formula  system  theory  remark  result
bare TiN(100)  reaction MoOF4 → MoOF3* + F* at a full inhibitor layer of aniline (bound by aniline → C6H6N* + ½ H2; 4.5 per nm²), 1.78 nm² cell, gas at 10 Pa  transition-state theory on rev-vdW-DF2//r2SCAN+rVV10  not checked against measurements; from a constrained structure, not a true saddle; the adsorbed precursor is ionized, so this holds only at about one per cell; the inhibitors move aside, over an unknown barrier; the top may be a constrained point on the way into the layer; with estimated vibrations  Arrhenius parameter E$_a$ for the rate constant from the adsorbed state at 400 °C 1.47 eV; log10 of the forward rate constant from the adsorbed state (s⁻¹) at 400 °C 1.2
amorphous Si$_3$N$_4$ with surface densities of 4.3 NH$_2$ and 4.3 NH per nm²  reaction N-H* + HfCp(NMe2)3 → N-Hf(C5H5)(NMe2)2* + HNMe2 (HfCp(NMe2)3 = (cyclopentadienyl)tris(dimethylamido)hafnium) at a full inhibitor layer of pivalic acid (bound by tBuCOOH + NH2* → C5H9O2* + NH3; 3.4 per nm²), less one molecule per cell,, 1.16 nm² supercell, gas pressure 10 Pa  transition-state theory on HSE06-D3(BJ)//r2SCAN+rVV10  not checked against measurements; from a constrained structure, not a true saddle; its edge-sharing tetrahedra may be unusually reactive; one patch of a glass that a learned potential made; the slab has a lower form; with estimated vibrations  Arrhenius parameter E$_a$ for the rate constant from the adsorbed state at 250 °C 3.91 eV; log10 of the forward rate constant from the adsorbed state (s⁻¹) at 250 °C -26.7; log10 of the reactive sticking coefficient at 250 °C -38.6
hydroxylated ZrO$_2$(-111) in the monoclinic phase, with 4.5 bridging OH/nm²  reaction O-H* + Ru(EtCp)2 → O-Ru(EtCp)* + EtCpH (Ru(EtCp)2 = bis(ethylcyclopentadienyl)ruthenium) at a full inhibitor layer of acetic acid (bound by AcOH + OH* → C2H3O2* + H2O; 4.5 per nm²), less one molecule per cell,, 1.33 nm² supercell, gas pressure 10 Pa  transition-state theory on optB88-vdW//r2SCAN+rVV10  not checked against measurements; with estimated vibrations  Arrhenius parameter E$_a$ for the rate constant from the adsorbed state at 250 °C 2.81 eV; log10 of the forward rate constant from the adsorbed state (s⁻¹) at 250 °C -14.6; log10(k_−1/s⁻¹) for the reverse step at 250 °C 5.8; log10 of the reactive sticking coefficient at 250 °C -21.4
a-Al$_2$O$_3$ with a surface OH coverage of 7.2 per nm²  reaction AsH3 → AsH2* + H* (with the H going to the surface's O), 1.11 nm² supercell, gas pressure 10 Pa  transition-state theory on r2SCAN+rVV10  this method missed its lab check on sticking probabilities; a lower path may exist; one patch of a glass that a learned potential made; the slab has a lower form  Arrhenius parameter E$_a$ for the rate constant from the adsorbed state at 250 °C 1.21 eV; log10 of the prefactor of the reaction from the adsorbed state in s⁻¹ at 250 °C 12.6; log10 of the forward rate constant from the adsorbed state (s⁻¹) at 250 °C 0.9; log10(k_−1/s⁻¹) for the reverse step at 250 °C 5.6; log10 of the forward turnover frequency in s⁻¹ at 250 °C, neglecting the reverse reaction -7.0
bare W(110) surface  reaction SiH2(NEt2)2 → SiH(NEt2)2* + H* (SiH2(NEt2)2 = bis(diethylamino)silane) at a full inhibitor layer of (dimethylamino)trimethylsilane (bound by SiMe3(NMe2) → SiC5H14N* + ½ H2; 2.0 per nm²), less one molecule per cell,, 1.48 nm² supercell, gas pressure 10 Pa  transition-state theory on rev-vdW-DF2//r2SCAN+rVV10  not checked against measurements; with estimated vibrations  Arrhenius parameter E$_a$ for the rate constant from the adsorbed state at 250 °C 0.04 eV; log10 of the forward rate constant from the adsorbed state (s⁻¹) at 250 °C 12.7; log10(k_−1/s⁻¹) for the reverse step at 250 °C 11.1; log10 of the reactive sticking coefficient at 250 °C 0.0
bare Cu(111) surface  reaction AlCl3 → AlCl2* + Cl*, 0.88 nm² supercell, gas pressure 10 Pa  transition-state theory on optB88-vdW//r2SCAN+rVV10  r2SCAN+rVV10 missed its lab check on sticking probabilities  Arrhenius parameter E$_a$ for the rate constant from the adsorbed state at 250 °C 0.24 eV; log10 of the forward rate constant from the adsorbed state (s⁻¹) at 250 °C 10.2; log10(k_−1/s⁻¹) for the reverse step at 250 °C 11.7; log10 of the forward turnover frequency in s⁻¹ at 250 °C, neglecting the reverse reaction 4.3
bare Mo(110) surface  reaction HfCp(OMe)3 → C8H13HfO3* + H* (by C-H scission; HfCp(OMe)3 = (cyclopentadienyl)trimethoxohafnium), 1.12 nm² supercell, gas pressure 10 Pa  transition-state theory on optB88-vdW//r2SCAN+rVV10  r2SCAN+rVV10 missed its lab check on sticking probabilities  Arrhenius parameter E$_a$ for the rate constant from the adsorbed state at 250 °C 0.44 eV; log10 of the forward rate constant from the adsorbed state (s⁻¹) at 250 °C 8.2; log10(k_−1/s⁻¹) for the reverse step at 250 °C 5.4; log10 of the reactive sticking coefficient at 250 °C 0.0
amorphous Si2N2O with 1.7 NH2, 3.4 OH and 3.4 NH per nm²  reaction N-H* + SnCl4 → N-SnCl3* + HCl, 1.18 nm² cell, gas at 10 Pa  transition-state theory on optB88-vdW//r2SCAN+rVV10  r2SCAN+rVV10 missed its lab check on sticking probabilities; a higher saddle may lie on the way; an upper limit; its edge-sharing tetrahedra may be unusually reactive; one patch of a glass that a learned potential made; the slab has a lower form  Arrhenius parameter E$_a$ for the rate constant from the adsorbed state at 250 °C 0.75 eV; log10 of the forward rate constant from the adsorbed state (s⁻¹) at 250 °C 5.9; log10 of the reactive sticking coefficient at 250 °C -1.7
bare Co(0001) surface  reaction MoCl5 → MoCl4* + Cl* at a full inhibitor layer of (dimethylamino)trimethylsilane (bound by SiMe3(NMe2) → SiC5H14N* + ½ H2; 2.0 per nm²), 1.47 nm² supercell, gas pressure 10 Pa  transition-state theory on r2SCAN+rVV10  not checked against measurements; an unconfirmed saddle; the inhibitors move aside, over an unknown barrier; with estimated vibrations  Arrhenius parameter E$_a$ for the rate constant from the adsorbed state at 400 °C 0.42 eV; log10 of the prefactor of the reaction from the adsorbed state in s⁻¹ at 400 °C 13.2; log10 of the forward rate constant from the adsorbed state (s⁻¹) at 400 °C 10.1; log10(k_−1/s⁻¹) for the reverse step at 400 °C 12.7; log10 of the forward turnover frequency in s⁻¹ at 400 °C, neglecting the reverse reaction 4.1
a-SiO$_2$ with a surface OH coverage of 4.1 per nm²  reaction Ru(tmm)(CO)3 → Ru(tmm)(CO)2* + CO (Ru(tmm)(CO)3 = tricarbonyl(trimethylenemethane)ruthenium) at a full inhibitor layer of butanoic acid (bound by nPrCOOH + OH* → C4H7O2* + H2O; 3.4 per nm²), 1.45 nm² supercell, gas pressure 10 Pa  transition-state theory on r2SCAN+rVV10  not checked against measurements; an unconfirmed saddle; one patch of a glass that a learned potential made; the slab has a lower form; with estimated vibrations  Arrhenius parameter E$_a$ for the rate constant from the adsorbed state at 250 °C 1.93 eV; log10 of the prefactor of the reaction from the adsorbed state in s⁻¹ at 250 °C 11.9; log10 of the forward rate constant from the adsorbed state (s⁻¹) at 250 °C -6.6; log10(k_−1/s⁻¹) for the reverse step at 250 °C 11.5; log10 of the reactive sticking coefficient at 250 °C -18.6
bare Ge(100), with buckled dimers (p(2×2))  reaction SiH4 → SiH3* + H*, 1.28 nm² cell, gas at 10 Pa  transition-state theory on r2SCAN+rVV10  this method missed its lab check on sticking probabilities; a lower path may exist  Arrhenius parameter E$_a$ for the rate constant from the adsorbed state at 250 °C 0.51 eV; log10 of the prefactor of the reaction from the adsorbed state in s⁻¹ at 250 °C 12.2; log10 of the forward rate constant from the adsorbed state (s⁻¹) at 250 °C 7.3; log10(k_−1/s⁻¹) for the reverse step at 250 °C -3.9; log10 of the forward turnover frequency in s⁻¹ at 250 °C, neglecting the reverse reaction 0.2
bare Ru(0001) surface  reaction Ta(NMe2)5 → C10H29N5Ta* + H* (by C-H scission; Ta(NMe2)5 = pentakis(dimethylamido)tantalum) at a full inhibitor layer of butanethiol (bound by BuSH → C4H9S* + ½ H2; 5.7 per nm²), 1.57 nm² supercell, gas pressure 10 Pa  transition-state theory on optB88-vdW//r2SCAN+rVV10  not checked against measurements; a surface atom is drawn up, over an unknown barrier; from a constrained structure, not a true saddle; with estimated vibrations  Arrhenius parameter E$_a$ for the rate constant from the adsorbed state at 250 °C 6.11 eV; log10 of the forward rate constant from the adsorbed state (s⁻¹) at 250 °C -49.3; log10 of the reactive sticking coefficient at 250 °C -61.5
a-TiO$_2$ with a surface OH coverage of 4.1 per nm²  reaction O-H* + MoCl5 → O-MoCl4* + HCl at a full inhibitor layer of acetylacetone (enol) (bound by Hacac + OH* → C5H7O2* + H2O; 2.0 per nm²), 1.46 nm² supercell, gas pressure 10 Pa  transition-state theory on rev-vdW-DF2//r2SCAN+rVV10  not checked against measurements; one patch of a glass that a learned potential made; with estimated vibrations  Arrhenius parameter E$_a$ for the rate constant from the adsorbed state at 400 °C 0.28 eV; log10 of the forward rate constant from the adsorbed state (s⁻¹) at 400 °C 9.8; log10(k_−1/s⁻¹) for the reverse step at 400 °C 8.6; log10 of the reactive sticking coefficient at 400 °C -2.3
bare RuO2(110)  reaction aniline → C6H6N* + H* (by C-H scission), 1.18 nm² cell, gas at 10 Pa  transition-state theory on r2SCAN+rVV10  this method missed its lab check on sticking probabilities; r2SCAN+rVV10's magnetism here may be an artefact; with estimated vibrations  Arrhenius parameter E$_a$ for the rate constant from the adsorbed state at 250 °C 0.56 eV; log10 of the prefactor of the reaction from the adsorbed state in s⁻¹ at 250 °C 12.8; log10 of the forward rate constant from the adsorbed state (s⁻¹) at 250 °C 7.4; log10(k_−1/s⁻¹) for the reverse step at 250 °C 6.8; log10 of the forward turnover frequency in s⁻¹ at 250 °C, neglecting the reverse reaction 4.4
a-HfO$_2$ with a surface OH coverage of 6.7 per nm²  reaction O-H* + HfI4 → O-HfI3* + HI at a full inhibitor layer of acetylacetone (enol) (bound by Hacac + OH* → C5H7O2* + H2O; 3.3 per nm²), less one molecule per cell,, 1.19 nm² supercell, gas pressure 10 Pa  transition-state theory on HSE06-D3(BJ)//r2SCAN+rVV10  not checked against measurements; an unconfirmed saddle; one patch of a glass that a learned potential made; with estimated vibrations  Arrhenius parameter E$_a$ for the rate constant from the adsorbed state at 250 °C 1.34 eV; log10 of the forward rate constant from the adsorbed state (s⁻¹) at 250 °C 0.2; log10(k_−1/s⁻¹) for the reverse step at 250 °C -0.6; log10 of the reactive sticking coefficient at 250 °C 0.0